First-principles data

formula; symmetry; method; Θ_D (elastic) [K]
SnSi5; Imm2, #44; MACE-MPA-0 (machine-learned potential); 412.9